Calculations on an O atom (bonded to 1 In, 1 Ga and 1 Zn; to 2 In, 1 Ga and 1 Zn without the defect; 2.83 Å from the defect) at an O vacancy (charge +2; the missing O was bonded to 1 In, 2 Ga and 1 Zn; nearest metals Ga at 1.9 Å, Ga at 2.0 Å, Zn at 2.1 Å, In at 2.5 Å and Zn at 3.7 Å) in InGaZnO₄ in a low-density amorphous state at 5.24 g/cm³ with r2SCAN (remark: not checked against measurements; a learned potential made the glass; includes a lasting rearrangement of the glass; without the cell's charged background, about 0.2 eV higher per unit of positive charge; with the core hole its sign may differ) yield an initial-state O 1s core-level shift (CLS) from the mean O binding energy in the defect-free film of 0.12 eV and an initial-state O 1s core-level binding energy shift relative to the same atom in the defect-free structure of 0.14 eV. Calculations on the reaction Al(dmap)I2* → AlI2* + dmap* on Al-terminated θ-CuAl2(001) (dmap: 1-dimethylamino-2-propoxide) with rev-vdW-DF2 (remark: this method puts whole depositions too far uphill) yield a reaction energy with each species adsorbed separately of 0.15 eV. With ωB97M-V//r2SCAN+rVV10, we obtain for the ligand transfer F* + Hhfac → hfac* + HF, which hands hfac to a top Al atom (originally bonded to 6 F) on α-AlF3(01-12) at its sixfold site (1.92 nm² cell) (remark: r2SCAN+rVV10 missed its lab check on barriers) an Ea from the adsorbed state of 1.41 eV, a TS energy relative to separated reactants of -0.37 eV and a reverse barrier from the adsorbed products of 1.74 eV. Calculations on initially clean diamond(100)-(2×1) with symmetric dimers after adsorption of 7.9 O atoms per nm² (1.01 nm² cell) with RPBE//r2SCAN+rVV10 (remark: a rebuilt layer, which a real surface needn't reach; r2SCAN+rVV10 missed its lab check on level shifts; r2SCAN+rVV10's magnetism here may be an artefact) yield a shift of the vacuum level from the unmodified surface, relative to the potential deep in the slab of 1.13 eV. Calculations on interstitial F in Ir (space group Fm-3m) (under 1 bar of F2, if no compound forms) with r2SCAN+rVV10 on rescaled r2SCAN geometries (remark: not checked against measurements) yield a common logarithm of the equilibrium F-to-host atom ratio in solid solution at 100 °C of -60.1, a common logarithm of the equilibrium F-to-host atom ratio in solid solution at 400 °C of -35.3 and a common logarithm of the equilibrium F-to-host atom ratio in solid solution at 800 °C of -23.8. Calculations on SiICH₃* → CH₃* + SiI* on Si-terminated Mo₃Si(110) with RPBE//rev-vdW-DF2 (remark: not checked against measurements) yield a reaction energy with each species adsorbed separately of 0.17 eV. Calculations on a C atom (bonded to 2 H, C and Ga; one of 3 alike) of intact adsorbed GaEt3 on Ru(0001)-(2×2) with 0.25 ML of O in hcp sites (coverage 0.99 per nm²) with RPBE ΔSCF on r2SCAN+rVV10 geometries (remark: not checked against measurements; at best metastable, as a reacted form is lower) yield a core-level C 1s binding-energy shift (relative to C bonded to 2 H, C and Ga in gaseous GaEt3, after adding the adsorbate-free surface's work function) of -1.16 eV. With PBE0-D3(BJ)//ωB97X-D3(BJ), we obtain for the gas-phase ion-pair formation e⁻ + Hf(NMe2) → Hf⁺ + NMe2⁻ + e⁻ (remark: not checked against measurements; an atom's spin-orbit lowering may be too small) a thermochemical threshold at 0 K of 10.06 eV. With r2SCAN on HSE06 geometries, we obtain for silicon-site iron (Fe_Si) in beta-Si₃N₄ (space group P6₃/m, hexagonal) (charge +1, spin 5/2, about Cs symmetry) (remark: a state with opposed spins is lower; not HSE06's ground state) a net spin magnetization summed over all Fe sites of 3.54 electrons, a net spin magnetization summed over all N sites of 1.33 electrons and a net spin magnetization summed over all Si sites of 0.12 electrons. Calculations on an isolated pair of neutral Ca and Tc atoms (lowest electronic state found, classical scattering by the repulsive part of the potential, by centre-of-mass energy) with scalar-relativistic r2SCAN (remark: not checked against measurements) yield a momentum transfer cross-section σmt at a collision energy of 100 eV of 3.84 Å², a momentum transfer cross-section σmt at a collision energy of 300 eV of 2.41 Å², a momentum transfer cross-section σmt at a collision energy of 1000 eV of 1.31 Å² and a momentum transfer cross-section σmt at a collision energy of 3000 eV of 0.646 Å². Calculations on the boron–boron complex (B_C–B_Si) in 3C-SiC (space group F-43m, cubic) (in its lowest form at each charge) with HSE06 (remark: not checked against measurements) yield a change in defect formation energy at -1.5% volumetric strain under hydrostatic deformation, charge state -1, Fermi level at the VBM of -28 meV, a change in defect formation energy at +1.5% volumetric strain under hydrostatic deformation, charge state -1, Fermi level at the VBM of 21 meV, a ΔEf at -2% biaxial strain in the (001) plane, lowest-energy defect orientation, q = -1, EF = E_VBM of -171 meV, a ΔEf at +2% biaxial strain in the (001) plane, lowest-energy defect orientation, q = -1, EF = E_VBM of -136 meV, a change in defect formation energy at -1% strain under uniaxial stress along [110] for charge state -1, most favorable orientation, Fermi level at the VBM of -96 meV and a change in defect formation energy at +1% strain under uniaxial stress along [110] for charge state -1, most favorable orientation, Fermi level at the VBM of -36 meV. Calculations on the reaction Cl* + H* → HCl(g) (recombinative desorption) at neighbouring atoms of two dimers in one row (Si-Cl and Si-H) on otherwise clean Si(001)-2×1 with one P atom replacing the atom at the nearest equivalent top site not bonded to the site (2.36 nm² cell) with HSE06-D3(BJ)//r2SCAN+rVV10 (remark: not checked against measurements) yield a reaction energy ΔEr to the isolated products of 2.74 eV. With B2GP-PLYP-D3(BJ)//ωB97X-D3(BJ), we obtain for the gas-phase dissociative ionization e⁻ + B(CH2SiMe3)Cl2 → BCl2⁺ + CH2SiMe3 + 2 e⁻ (remark: not checked against measurements) a thermochemical threshold at 0 K of 11.90 eV. With LC-ωPBE-D3(BJ)/SMD//B3LYP-D4, we obtain for Si–N bond scission by N(CH₃)₄⁺/OH⁻ in water for the Si(OH)₃-NHSiH₃ cluster model of silicon nitride (3 further explicit waters, etchant at 1 mol/L, its parts already together, associative path) (remark: this method missed its lab check; ωB97M-V's Si-N barriers are far below those from measured etch rates) an activation free energy at 25 °C (largest rise from the reactants or any earlier minimum) of 58.3 kJ/mol and a log10 of the Eyring rate constant per bond (s⁻¹) at 25 °C and 1 M preassociated etchant of 2.6. Calculations on HF attack on Si(OH)₃-CH(SiH₃)₂ (a cluster representing SiC or SiCO) in water leading to Si–C cleavage (3 further explicit waters, etchant at 1 mol/L, associative path) with ωB97M-V/C-PCM//B3LYP-D4 (remark: this method missed its lab check) yield an activation free energy at 25 °C (largest rise from the reactants or any earlier minimum) of 145.3 kJ/mol and a log10(k_Eyring/s⁻¹) per bond at 25 °C with 1 mol/L etchant of -12.7. Calculations on boron at the Σ3 (111)[1-10] symmetric tilt grain boundary in fcc copper (substituting for Cu on the boundary plane, one solute atom per 0.66 nm²) with r2SCAN (remark: this method missed its lab check) yield a solute trapping energy relative to an interstitial site in bulk Cu, negative if trapped of 0.11 eV. Calculations on the reaction AlMe3 → AlMe2* + Me* (AlMe3 = trimethylaluminium) at a full inhibitor layer of acetic acid (bound by AcOH → C2H3O2* + ½ H2; 7.4 per nm²) on bare W(110) (1.48 nm² cell, gas at 10 Pa) with transition-state theory on rev-vdW-DF2//r2SCAN+rVV10 (remark: not checked against measurements; from a constrained structure, not a true saddle; the final products' energy is unknown; with estimated vibrations) yield a lg(r_net / s⁻¹) per site, competing pathways excluded, T = 150 °C of -59.0, a lg(r_net / s⁻¹) per site, competing pathways excluded, T = 250 °C of -48.1 and a lg(r_net / s⁻¹) per site, competing pathways excluded, T = 350 °C of -40.7. With r2SCAN, we obtain for the antipolar Pbca phase of ZrO₂ (clamped to the polar phase's (111) plane at -2% biaxial strain, in its own lowest orientation) (remark: not checked against measurements) an energy above the polar Pca2_1 film of -17.0 meV per formula unit. Calculations on the product complex of the gas-phase protolysis Ru(EtCp)(dmpd) + CH3OH → Ru(CH3O)(EtCp) + Hdmpd (singlet; Hdmpd: 2,4-dimethyl-1,3-pentadiene, dmpd: 2,4-dimethylpentadienyl) with ωB97M-V//ωB97X-D3(BJ) (remark: not checked against measurements) yield an enthalpy relative to the separated reactants at 298 K of 40.6 kJ/mol. Calculations on surface-bound Al(2,4-pentanedionate)Cl₂ on Al₃Sc (111), Al/Sc-terminated (acac: acetylacetonate) with detailed balance with unit sticking on optB88-vdW//rev-vdW-DF2 (remark: the same calculation in rev-vdW-DF2 missed its lab check on binding energies) yield a base-10 logarithm of the desorption rate constant in s⁻¹ at 200 °C of -2.3, a base-10 logarithm of the desorption rate constant in s⁻¹ at 300 °C of 1.4 and a base-10 logarithm of the desorption rate constant in s⁻¹ at 400 °C of 4.0. With RPBE-D3//r2SCAN+rVV10, we obtain for Zr(NMe2)4 adsorbed on Si(100)-(2×1), with one Cl on each dimer atom (coverage 0.85 per nm², reacted: split into ZrC6H18N3Cl (with Cl from the surface, unbound) and C2H6N (on Si), 1 Zr-N bond opened) (remark: not checked against measurements; other products may be lower) an adsorption energy of the reacted state relative to the gas-phase molecule (negative if exothermic) of -0.36 eV. Calculations on one chromium atom on an unsupported, defect-free monolayer of 1T-SnS₂ with rev-vdW-DF2 on r2SCAN+rVV10 geometries (remark: not checked against measurements; assumes that the spin changes freely) yield a barrier to cross the sheet from its landing position of 2.41 eV. With harmonic transition-state theory on r2SCAN+rVV10//rev-vdW-DF2, we obtain for the CH₂CH(C)O + O → CHCH(C)O + OH reaction with all species adsorbed on Rh(211) (remark: the same calculation in rev-vdW-DF2 missed its lab check on barriers; the slab's lower magnetic state isn't used) a base-10 logarithm of the per-site forward rate constant in s⁻¹ at 200 °C and unit coverages of -2.0, a base-10 logarithm of the per-site forward rate constant in s⁻¹ at 300 °C and unit coverages of 0.7, a base-10 logarithm of the per-site forward rate constant in s⁻¹ at 400 °C and unit coverages of 2.5 and a log10 of the reverse reaction rate per site in s⁻¹ at unit coverages and 300 °C of 0.6. Calculations on a free-standing (010) slab of antipolar orthorhombic (Pbca) Hf₀.₅Zr₀.₅O₂ with 6 cation layers (indexed on a 10.0 × 5.2 × 5.1 Å cell, Hf and Zr in alternate planes, at -3% biaxial strain, bare) with r2SCAN+rVV10 (remark: not checked against measurements; the k-mesh can miss a band edge) yield an electron affinity (EA) based on the bulk conduction band edge, averaged over the top and bottom surfaces of 3.68 eV. With LAK + Landauer transport, we obtain for the hcp Ru(0001) / fcc Rh(111) junction (the lowest in energy of 3 small samples, listed from the bottom up, strained by up to 0.3%, close-packed rows parallel, with about 50% of the atoms exchanged at random between the two interfacial planes) (remark: the same calculation in r2SCAN missed its lab check on sharp joins of pure metals; the mixing is imposed, and needn't be stable) an areal resistance of 0.313 fΩ m², a mean probability of electron backscattering into the lower Ru for incidence from that side of 29.3 %, a mean electron reflection probability for incidence from the upper Rh of 46.0 % and a Landauer conductance per unit cross-sectional area of 1.202 ×10¹⁵ S/m². With r2SCAN, we obtain for wz-Al₀.₆₇Sc₀.₃₃N with a cation-site Lu concentration of 12.5% (stress-free, one quasi-random Al26Sc16Lu6N48 cell, single domain) (remark: not checked against measurements) a stress-form piezoelectric constant (e33) of 2.84 C/m², a stress-form piezoelectric constant (e31) of -0.77 C/m², a stress-form piezoelectric constant (e15) of -0.19 C/m² and a piezoelectric modulus e31,f of a laterally clamped film of -2.90 C/m². Calculations on a free pair of neutral manganese and technetium atoms (lowest electronic state found, relative to the separate atoms) with scalar-relativistic r2SCAN (remark: not checked against measurements; r2SCAN's free Tc atom has a configuration that isn't the lowest in CCSD(T)) yield a pair interaction energy at an interatomic distance of 0.9 Å of 166.7 eV, a pair interaction energy at an interatomic distance of 1 Å of 97.10 eV, a pair interaction energy at an interatomic distance of 1.1 Å of 56.30 eV, a pair interaction energy at an interatomic distance of 1.2 Å of 31.65 eV, a pair interaction energy at an interatomic distance of 1.3 Å of 16.82 eV and a pair interaction energy at an interatomic distance of 1.4 Å of 8.205 eV. Calculations on Ru on Zr's site in ZrN (space group Fm-3m) with PBEsol on r2SCAN geometries (remark: not checked against measurements) yield a dissolution energy of Ru with elemental bulk Ru and Zr as reference states of 5.28 eV. Calculations on Pca21-phase HfO₂ doped with 6.25% Gd and 3.12% Si (cation-site basis) and containing 1.56% compensating O vacancies (O-site basis) (stress-free, one quasi-random Hf29Gd2SiO63 cell) with r2SCAN yield a mean static dielectric constant at fixed strain of 22.3, a static dielectric constant along the long a axis at fixed strain of 19.3, a κ along b (static, fixed strain) of 24.0 and a static relative permittivity εr along the polar c-axis at constant strain of 23.8. With r2SCAN-D4//PBE0-D3(BJ), we obtain for the gas-phase reaction NBr3 → NBr2 + Br (remark: not checked against measurements) a bond-breaking enthalpy at 298 K of 101.4 kJ/mol. Calculations on the initial uptake of bis(ethylcyclopentadienyl)ruthenium after the inhibitor ethanol (100 Pa; a full layer wherever it stays) on clean (100) face of TiN versus amorphous Si₃N₄ carrying 4.3 NH₂ and 4.3 NH groups per square nanometer (precursor at 10 Pa) with transition-state theory on optB88-vdW//r2SCAN+rVV10 (no better than guessing on published processes) (remark: r2SCAN+rVV10 missed its lab check on sticking probabilities; first steps on ideal surfaces, not a film's selectivity; one patch of a glass that a learned potential made; the slab has a lower form; this approach missed its lab check on selectivity; uptake on Si3N4 is rough; uptake on TiN(100) is rough) yield a decades of uptake selectivity, TiN(100) over Si₃N₄, at 150 °C of -5.1, a decades of uptake selectivity, TiN(100) over Si₃N₄, at 250 °C of -4.0 and a decades of uptake selectivity, TiN(100) over Si₃N₄, at 350 °C of -3.2. Calculations on interstitial O in amorphous In-Ga-Zn oxide (In:Ga:Zn = 1:2:1) (at a site where it rests at charge 0 as a peroxide ion, with O bonded to Zn at 2.00 Å, Zn at 2.03 Å, Zn at 2.14 Å, and O bonded to Ga at 2.03 Å) with DD-PBE0 (remark: a learned potential made the glass; not checked against measurements, and a related check on crystals missed; a single hole may be bound too weakly; one site in one model) yield an effective electron–electron correlation energy U of -1.38 eV.